Li3Si (Cmmm); PBE; volume: 15.8 Å³ per atom
cubic sodium tetraselenophosphate (I-43m, no. 217); r2SCAN+rVV10; volume: 23.7 Å³ per atom